Calculated properties

- gaseous Hf(NMe2)(OH)3, name: (dimethylamido)trihydroxohafnium: binary-encounter-Bethe (BEB) theory on G0W0 levels//ωB97X-D3(BJ) (remark: not checked against measurements) total electron-impact ionization cross section Q_ion(70 eV) 19.6 Å², total electron-impact ionization cross section Q_ion(100 eV) 19.4 Å², total electron-impact ionization cross section Q_ion(200 eV) 15.8 Å², total electron-impact ionization cross section Q_ion(500 eV) 9.53 Å², total electron-impact ionization cross section Q_ion(1000 eV) 5.84 Å²
- gaseous IrBr(CO), name: bromo(carbonyl)iridium: binary-encounter-Bethe (BEB) theory on G0W0 levels//ωB97X-D3(BJ) (remark: not checked against measurements) total electron-impact ionization cross section Q_ion(70 eV) 13.7 Å², total electron-impact ionization cross section Q_ion(100 eV) 13.3 Å², total electron-impact ionization cross section Q_ion(200 eV) 10.5 Å², total electron-impact ionization cross section Q_ion(500 eV) 6.22 Å², total electron-impact ionization cross section Q_ion(1000 eV) 3.78 Å²
- gaseous GeCl2(OiPr), name: dichloro(isopropoxo)germanium: binary-encounter-Bethe (BEB) theory on G0W0 levels//ωB97X-D3(BJ) (remark: not checked against measurements) total electron-impact ionization cross section Q_ion(70 eV) 20.2 Å², total electron-impact ionization cross section Q_ion(100 eV) 19.5 Å², total electron-impact ionization cross section Q_ion(200 eV) 15.3 Å², total electron-impact ionization cross section Q_ion(500 eV) 8.88 Å², total electron-impact ionization cross section Q_ion(1000 eV) 5.35 Å²
- gaseous RhI3, name: rhodium triiodide: binary-encounter-Bethe (BEB) theory on G0W0 levels//ωB97X-D3(BJ) (remark: not checked against measurements; a ground state's spin is unsure) total electron-impact ionization cross section Q_ion(70 eV) 22.5 Å², total electron-impact ionization cross section Q_ion(100 eV) 21.0 Å², total electron-impact ionization cross section Q_ion(200 eV) 15.8 Å², total electron-impact ionization cross section Q_ion(500 eV) 8.90 Å², total electron-impact ionization cross section Q_ion(1000 eV) 5.31 Å²
- gaseous SnH2, name: tin dihydride: binary-encounter-Bethe (BEB) theory on G0W0 levels//ωB97X-D3(BJ) (remark: not checked against measurements) total electron-impact ionization cross section Q_ion(70 eV) 5.67 Å², total electron-impact ionization cross section Q_ion(100 eV) 5.03 Å², total electron-impact ionization cross section Q_ion(200 eV) 3.50 Å², total electron-impact ionization cross section Q_ion(500 eV) 1.86 Å², total electron-impact ionization cross section Q_ion(1000 eV) 1.08 Å²
- gaseous GaMe3(C2H4), name: (ethylene)trimethylgallium: binary-encounter-Bethe (BEB) theory on G0W0 levels//ωB97X-D3(BJ) (remark: not checked against measurements) total electron-impact ionization cross section Q_ion(70 eV) 19.0 Å², total electron-impact ionization cross section Q_ion(100 eV) 18.4 Å², total electron-impact ionization cross section Q_ion(200 eV) 14.6 Å², total electron-impact ionization cross section Q_ion(500 eV) 8.72 Å², total electron-impact ionization cross section Q_ion(1000 eV) 5.37 Å²
- gaseous ReO2Cl2, name: dichlorodioxorhenium: binary-encounter-Bethe (BEB) theory on G0W0 levels//ωB97X-D3(BJ) (remark: not checked against measurements) total electron-impact ionization cross section Q_ion(70 eV) 13.7 Å², total electron-impact ionization cross section Q_ion(100 eV) 13.6 Å², total electron-impact ionization cross section Q_ion(200 eV) 11.1 Å², total electron-impact ionization cross section Q_ion(500 eV) 6.69 Å², total electron-impact ionization cross section Q_ion(1000 eV) 4.10 Å²
- gaseous CHClI, name: chloroiodomethyl radical: binary-encounter-Bethe (BEB) theory on G0W0 levels//ωB97X-D3(BJ) (remark: not checked against measurements) total electron-impact ionization cross section Q_ion(70 eV) 11.2 Å², total electron-impact ionization cross section Q_ion(100 eV) 10.5 Å², total electron-impact ionization cross section Q_ion(200 eV) 7.84 Å², total electron-impact ionization cross section Q_ion(500 eV) 4.40 Å², total electron-impact ionization cross section Q_ion(1000 eV) 2.61 Å²
- gaseous Mo(NtBu)Br, name: bromo(tert-butylimido)molybdenum: binary-encounter-Bethe (BEB) theory on G0W0 levels//ωB97X-D3(BJ) (remark: not checked against measurements) total electron-impact ionization cross section Q_ion(70 eV) 23.8 Å², total electron-impact ionization cross section Q_ion(100 eV) 22.8 Å², total electron-impact ionization cross section Q_ion(200 eV) 17.8 Å², total electron-impact ionization cross section Q_ion(500 eV) 10.3 Å², total electron-impact ionization cross section Q_ion(1000 eV) 6.22 Å²
- gaseous PMe2(iPr), name: isopropyldimethylphosphine: binary-encounter-Bethe (BEB) theory on G0W0 levels//ωB97X-D3(BJ) (remark: not checked against measurements) total electron-impact ionization cross section Q_ion(70 eV) 19.6 Å², total electron-impact ionization cross section Q_ion(100 eV) 18.7 Å², total electron-impact ionization cross section Q_ion(200 eV) 14.4 Å², total electron-impact ionization cross section Q_ion(500 eV) 8.25 Å², total electron-impact ionization cross section Q_ion(1000 eV) 4.95 Å²
- gaseous ZrCp2Cl2, name: dichlorobis(cyclopentadienyl)zirconium: binary-encounter-Bethe (BEB) theory on G0W0 levels//ωB97X-D3(BJ) (remark: not checked against measurements) total electron-impact ionization cross section Q_ion(70 eV) 35.5 Å², total electron-impact ionization cross section Q_ion(100 eV) 34.2 Å², total electron-impact ionization cross section Q_ion(200 eV) 26.6 Å², total electron-impact ionization cross section Q_ion(500 eV) 15.4 Å², total electron-impact ionization cross section Q_ion(1000 eV) 9.29 Å²
- gaseous WOCl4(SMe2), name: tetrachloro(dimethyl sulfide)oxotungsten: binary-encounter-Bethe (BEB) theory on G0W0 levels//ωB97X-D3(BJ) (remark: not checked against measurements) total electron-impact ionization cross section Q_ion(70 eV) 29.9 Å², total electron-impact ionization cross section Q_ion(100 eV) 28.8 Å², total electron-impact ionization cross section Q_ion(200 eV) 22.5 Å², total electron-impact ionization cross section Q_ion(500 eV) 13.0 Å², total electron-impact ionization cross section Q_ion(1000 eV) 7.83 Å²